Simulation summary

formula & space group & system & method & remark & result \\
\hline
Ti at the Al Σ11 (332) symmetric tilt GB with [1-10] tilt axis (fcc) & - & lowest-energy site, one solute atom per 1.12 nm² & r²SCAN & may depend on the cell's size & solute-to-nearest-Al distance for the Ti solute 2.71 Å; Bader charge on the Ti solute atom 0.90 e; Voronoi cell volume of the Ti solute 15.6 Å^3 \\
the gas-phase ion-pair formation e⁻ + Sc(NHMe)3 → Sc(NHMe)2⁺ + NHMe⁻ + e⁻ & - & - & B2GP-PLYP-D3(BJ)//ωB97X-D3(BJ) & not checked against measurements & minimum energy thermochemically required for the reaction at 0 K 9.17 eV \\
non-crystalline Ga-Zn oxide of metal composition Ga:Zn = 5:1 & - & O atom (bonded to 3 Ga; 2.90 Å from the defect) at interstitial H (charge -1; as H on metal; nearest metals Ga at 1.6 Å, Ga at 2.3 Å, Ga at 2.8 Å, Ga at 2.9 Å and Zn at 3.0 Å) & LAK on r2SCAN geometries & such values missed their lab check; a learned potential made the glass; usually not the lowest form at this charge & C_Q (e²qQ/h) of ¹⁷O 5.70 MHz \\
gaseous Zr(OMe)4(OH2) & - & name: aquatetramethoxozirconium & G0W0@ωB97X-D3(BJ)//ωB97X-D3(BJ) & not checked against measurements & electron binding energy of occupied level 13, numbered downward from the highest with degenerate levels taken together 19.3 eV; electron binding energy of occupied level 14, numbered downward from the highest with degenerate levels taken together 21.5 eV; electron binding energy of occupied level 15, numbered downward from the highest with degenerate levels taken together 29.5 eV; electron binding energy of occupied level 16, numbered downward from the highest with degenerate levels taken together 32.9 eV; electron binding energy of occupied level 17, numbered downward from the highest with degenerate levels taken together 37.0 eV \\
β-Si3N4(0001) slab with 6.0 NH2 and 6.0 NH surface sites per nm² & - & reaction N-H* + SiMe4 → N-SiMe3* + CH4 (first ligand exchange), cell area 1.50 nm² & r2SCAN+rVV10 & charges from the smooth valence density & net Bader charge of the reacting N at the TS -1.88 e; net Bader charge of the reacting H at the TS 0.46 e; net Bader charge of the reacting Si at the TS 2.80 e; net Bader charge of the reacting C at the TS -0.41 e \\
bilayer of GaSe-type GaInSe2 (Se-In-Ga-Se from the bottom) on GaSe-type GaInSe2 (Se-Ga-In-Se from the bottom) sliding from AbbA BccB to AbbA CaaC stacking & - & registry given bottom first, anions in caps & DFT-LDA & not checked against measurements & in-plane lattice parameter a constrained to the monolayer value 3.823 Å; change in the electrostatic potential offset (upper vacuum plateau minus lower) 32.6 mV; switchable 2D polarisation (half the magnitude of the change in vertical dipole per unit area) 0.144 pC/m; sliding barrier ΔE 15.99 meV per unit cell; barrier height per unit area along the sliding path 1.263 meV/Å^2; critical shear stress for interlayer sliding 294 MPa \\
Nb impurity at the Σ5 (310)[001] symmetric tilt grain boundary in face-centered cubic Cu & - & one segregated atom for every 0.81 nm² of boundary & RPBE & the same calculation in r2SCAN missed its lab check & min E_seg vs. substitutional solute in bulk Cu (E_seg < 0: segregation favored) -0.93 eV \\
non-crystalline Ga-Zn oxide of metal composition Ga:Zn = 1:2 & - & O atom (neighbours Zn at 1.85 Å (which has 3 O), Zn at 1.94 Å (4 O), Zn at 1.99 Å (5 O), Zn at 2.48 Å (5 O)), pristine, quenched model 4, 1 eV broadening, energies calibrated against the measured ZnO peak & r2SCAN with a full core hole & such values missed their lab check; a learned potential made the glass & O K-edge absorption onset at a cross section of 0.25 Mb 531.50 eV; centroid energy of the O K-edge absorption spectrum between 528 and 548 eV 538.63 eV; position of the 1st of 4 absorption peaks at the O K edge 533.4 eV; energy of the 2nd of 4 peaks in the O K-edge XANES 535.0 eV; energy of the 3rd of 4 peaks in the O K-edge XAS spectrum 539.5 eV; O K-edge XAS peak position (4th of 4 peaks) 542.1 eV \\
amorphous In-Ga oxide (In:Ga = 2:1) & - & O atom (neighbours In at 2.12 Å (which has 5 O), In at 2.13 Å (5 O), Ga at 2.20 Å (5 O), In at 2.38 Å (6 O); 2.22 Å from the defect) at an O vacancy (charge +2; the missing O was bonded to 4 In; nearest metals In at 2.2 Å, In at 2.3 Å, In at 2.3 Å, In at 2.5 Å and In at 3.6 Å) & HSE06 ΔSCF on r2SCAN geometries & not checked against measurements; a learned potential made the glass; without the cell's charged background, about 0.2 eV higher per unit of positive charge & core-electron binding energy shift ΔCEBE of O 1s from the O mean in the defect-free film 0.14 eV \\
Si0.5Ge0.5(100), with OH on each dimer's Si and H on its Ge, on alternate sides of the row & - & surface O atom (bonded to H, and to Al of the adsorbate; accepting an H bond from O; 0.6 Å above the adsorbate-free surface's top heavy atom) beside reacted AlMe3 (split into C2H7AlO (with OH from the slab, with no bond to the surface) and CH3 (on Si)), coverage 0.82 per nm² & HSE06 ΔSCF on r2SCAN+rVV10 geometries & its lab check passed, but had no case like this; one random arrangement of the alloy; other products may be lower & O 1s BE (vs. E_vac of the adsorbate-free surface, one-point calibration to experiment) 536.25 eV \\
In-Ga-Zn oxide (amorphous, 5:1:6 metal atomic ratio) & - & O atom (neighbours In at 2.16 Å (which has 5 O), In at 2.16 Å (5 O), In at 2.26 Å (5 O), In at 2.27 Å (6 O); 2.71 Å from the defect) at an O vacancy (charge +2; the missing O was bonded to 3 In; nearest metals In at 2.1 Å, In at 2.3 Å, In at 2.4 Å, In at 3.0 Å and In at 3.2 Å), spectral broadening 1 eV, measured ZnO peak used as the energy calibration standard & r2SCAN with half a core hole & not checked against measurements; a learned potential made the glass & O K-edge XAS peak cross-section (1st of 2 peaks) 0.94 Mb; O K-edge XANES peak height (absolute cross section, 2nd of 2 peaks) 1.26 Mb \\
amorphous phase of As2Se3 & - & reaction As-Se + HCl → As-Cl + H-Se of one molecule with one As-Se bond, attack at As 3-fold coordinated by Se, leaving Se 2-fold coordinated by As with a 88° bond angle, one 2.43 Å bond chosen for low TS and product energies & r2SCAN on r2SCAN+rVV10 geometries & not checked against measurements; a learned potential made the glass & energy of the molecular precursor state relative to the gas-phase molecule plus the empty glass 0.24 eV \\
bare a-Al2O3 & - & surface Al atom (bonded to 4 O, and to O of the adsorbate; 1.1 Å below the adsorbate-free surface's top heavy atom) beside intact adsorbed acetic acid, surface concentration Γ = 0.90 nm⁻² & r2SCAN on r2SCAN+rVV10 geometries & one small patch, and a learned potential made the glass; at best metastable, as a reacted form is lower & ground-state QTAIM charge of Al 2.49 e; Al Bader charge (core-hole state, incl. hole charge) 2.96 e \\
third transition state in the aqueous cleavage of the Ge-N bond of GeF3-NHGe(OH)3 (a cluster model of the oxidised surface of a nitride of Ge) by HF2⁻ & - & 3 further explicit waters, etchant at 1 mol/L, associative path; at this point: 2 H transfers & B3LYP-D4/C-PCM & - & Ge–N distance to the leaving group 1.898 Å; magnitude of the imaginary frequency ν‡ 931 cm⁻¹ \\
Mo substituting for one Si atom at a depth of 2.6 Å in Si/Ti-terminated Ti5Si3(0001) & - & - & r2SCAN+rVV10 on rescaled rev-vdW-DF2 geometries & the same calculation in rev-vdW-DF2 missed its lab check on pure metals; the slab may have a lower magnetic state & Mo_Si defect formation energy with chemical potentials from solid Mo and solid Si 2.81 eV; E_seg (vs. equivalent site 5.1 Å deep, negative when this site is preferred) -0.32 eV \\
diamond cubic Si & Fd-3m & In on Si's site next to Sb on Si's site, in its lowest form at each charge & r²SCAN & - & minimum principal component of the elastic dipole tensor for q = 0 (positive = expansive) 12.8 eV; middle principal value of the elastic dipole tensor P_ij at q = 0 (positive = expands the crystal) 14.3 eV; largest principal value of the elastic dipole tensor in charge state 0 (positive for lattice expansion) 14.3 eV \\
single interstitial Ag atom in a-Al2O3 & - & charge state 0, averaged over the lowest-energy site in each cell & HSE06 on r2SCAN geometries & not checked against measurements; a learned potential made the glass; the glass settled further in some cells & solution energy relative to an isolated Ag atom 0.46 eV \\
amorphous Al2O3 film on a monolayer of MoS2 & - & O dangling bond (backed by two Al) (charge +1; 0.1 Å into the amorphous Al2O3 from the interface; nearest its centre are O at 0.0 Å, S at 1.5 Å and Al at 1.9 Å) in a stack & PBEsol on HSE06+D3(BJ) geometries & atoms' shifts narrowly missed their lab check; one small model of the interface; includes a wider rearrangement of the stack; atoms move off their sites; the defect has rebonded away from its first site & defect-induced initial-state S 2p CLS of a single atom at 3.2 Å from the centre of the defect 0.25 eV; defect-induced initial-state Al 2p CLS of a single atom at 3.3 Å from the centre of the defect 0.45 eV; defect-induced initial-state S 2p CLS of a single atom at 3.3 Å from the centre of the defect 0.25 eV; defect-induced initial-state Mo 3d CLS of a single atom at 3.4 Å from the centre of the defect 0.18 eV; defect-induced initial-state S 2p CLS of a single atom at 3.4 Å from the centre of the defect 0.23 eV; defect-induced initial-state O 1s CLS of a single atom at 3.4 Å from the centre of the defect 0.32 eV \\
slab model of the monoclinic Hf0.5Zr0.5O2 (001) surface (P21/c, free-standing, 6 cation layers) & - & layer-ordered Hf/Zr, (2×1) surface cell, no adsorbates, 2 Lu on Hf sites with 1 O vacancy per 53 Å² cell, dopants one cation layer below the surface on the face with the lower pre-doping vacuum level & PBEsol on r2SCAN+rVV10 geometries & not checked against measurements & E_sol(Lu), bixbyite Lu2O3 consumed, monoclinic HfO2 released 0.400 eV per Lu; doping-induced change in the vacuum-level step (face with the higher undoped vacuum level minus face with the lower) -0.56 eV \\
bare W(110) & - & one impact of a neutral 25 eV Xe atom, incident along the normal, aimed at a point 0.1 Å from the highest W atom, on a line that passes 0.10 Å from W at the top and 1.48 Å from W 2.1 Å below the top, slab at 0 K, depths below the host's highest atom, negative above it & r2SCAN molecular dynamics & one trajectory, not a mean & projectile depth after 76.6 fs -1.79 Å; projectile depth after 111.5 fs -2.38 Å; projectile depth after 147.4 fs -3.05 Å; projectile depth after 183.4 fs -3.74 Å \\
In-Ga-Zn oxide (amorphous, 1:4:1 metal atomic ratio) & - & In atom (with a share of the trapped electrons; neighbours O at 2.09, 2.14, 2.31 and 2.47 Å; nearest metal Ga at 2.91 Å; 2.96 Å from the defect) at interstitial H (charge -1; as a hydroxyl; nearest metals Ga at 2.4 Å, In at 2.4 Å, Ga at 2.5 Å, Zn at 2.6 Å and Ga at 2.7 Å) & r²SCAN & a learned potential made the glass; metals trap two of the electrons, and in HSE06 such forms are almost never as stable as charge +1 & sphere-projected s population difference for the same atom (defective minus defect-free) 0.12 \\
In-Ga-Zn oxide (amorphous, 4:1:1 metal atomic ratio) & - & In atom (bonded to 6 O; 3.51 Å from the defect) at an O vacancy holding one H (charge -1; as H on metal; the missing O was bonded to 3 In; nearest metals In at 2.0 Å, In at 2.1 Å, In at 2.3 Å, In at 3.1 Å and In at 3.3 Å) & LAK on r2SCAN geometries & such values missed their lab check, which had only other elements; a learned potential made the glass; metals trap two of the electrons, and in HSE06 such forms are almost never as stable as charge +1; includes a lasting rearrangement of the glass & ¹¹⁵In NMR quadrupolar coupling parameter C_Q -193 MHz \\
monoclinic HfO2 & - & complex of substitutional Ba on the Hf site and substitutional Zr on the Hf site (BaHf–ZrHf), charge -1, spin 1/2, about C1 symmetry, nucleus: Hf with 7 O at 1.98 to 2.31 Å, 2.29 Å from the atom with the most spin & r2SCAN on HSE06 geometries & this charge is never the stable one; the isotropic part lacks core polarization & A_iso(¹⁷⁷Hf) -18.4 MHz; axial part (A∥ − A_iso)/2 of the ¹⁷⁷Hf hyperfine tensor -0.59 MHz \\
alpha-quartz SiO2 & - & complex of substitutional Mg on the Si site and a Na interstitial (Mg_Si–Na_i), most favourable atomic arrangement for each defect charge & HSEsol & the supercell may bias an open shell's anisotropy; depends on the cell's size; not checked against measurements & minimum principal component of the elastic dipole tensor for q = 0 (positive = expansive) -2.6 eV; middle principal value of the elastic dipole tensor P_ij at q = 0 (positive = expands the crystal) 7.5 eV; largest principal value of the elastic dipole tensor in charge state 0 (positive for lattice expansion) 15.8 eV \\
parallel bilayer of MgI2 in AbC CaB stacking & - & registry given bottom first, anions in caps & HSE06-D3(BJ) on r2SCAN+rVV10 geometries & not checked against measurements; sensitive to the layer spacing, which this method didn't relax & ΔE_stack vs. AbC AbC 96.41 meV per unit cell \\
non-crystalline Ga-Zn oxide of metal composition Ga:Zn = 2:1 & - & O atom (bonded to 2 Ga and 1 Zn; 3.21 Å from the defect) at an O vacancy holding two H (charge 0; as two H on metals; the missing O was bonded to 2 Ga and 2 Zn; nearest metals Ga at 2.2 Å, Ga at 2.4 Å, Zn at 2.5 Å, Zn at 2.6 Å and Ga at 3.6 Å) & LAK on r2SCAN geometries & such values missed their lab check; a learned potential made the glass & C_Q (e²qQ/h) of ¹⁷O 4.90 MHz \\
non-crystalline In-Zn oxide of metal composition In:Zn = 5:1 & - & In atom (bonded to 6 O; 3.82 Å from the defect) at an O vacancy (charge 0; the missing O was bonded to 1 In and 2 Zn; nearest metals Zn at 1.6 Å, Zn at 1.6 Å, In at 1.8 Å, In at 3.1 Å and In at 3.6 Å) & HSE06 on r2SCAN geometries & such values missed their lab check, which had only other elements; a learned potential made the glass & ¹¹⁵In NMR quadrupolar coupling parameter C_Q -243 MHz \\
Ge(100)-(2×1) with H-Ge-Ge-H surface dimers & - & reaction Ge-H* + AlCl3 → Ge-AlCl2* + HCl (ligand exchange on a hydrogen-ended surface), 1.28 nm² supercell & r2SCAN+rVV10 & not checked against measurements & precursor-state adsorption energy before reaction (negative = bound) -0.87 eV \\
CF2 adsorbate on Pt(111) & - & - & rev-vdW-DF2 & - & net charge of the adsorbed species by Bader analysis -0.15 e; change in work function due to adsorption of one adsorbate per 1.29 nm² 0.04 eV; highest harmonic wavenumber of the adsorbate 1031 cm⁻¹ \\
cubic diamond (C) & - & O substitutional (OC), net magnetization 0 μB (q = +2), 1 μB (q = +1) & HISS & this method missed its lab check & transition level ε(2+/+) measured from the VBM 0.47 eV; transition level ε(2+/+) measured down from the CBM 5.55 eV \\
cubic AlP & - & substitutional Br on the P site (BrP) & r²SCAN & - & number of unpaired electrons in the +2 charge state 0.0; number of unpaired electrons in the +1 charge state 1; number of unpaired electrons in the 0 charge state 0.0; Br local moment for q = +1 (PAW sphere) 0.01 μ_B \\
cleavage of Al(CH3)2Cl* into Al(CH3)2* + Cl* on a RuAl(100) slab terminated by Al and pre-covered by 1.9 PF3 per nm² & - & supercell area of 1.07 nm² & harmonic transition-state theory on r2SCAN+rVV10//rev-vdW-DF2 & the same calculation in rev-vdW-DF2 missed its lab check on clean surfaces' barriers; may be too fast, as any rise to the separated fragments isn't counted & decadic logarithm of the reactive sticking coefficient at 300 °C in the absence of blocking by the layer 0.0 \\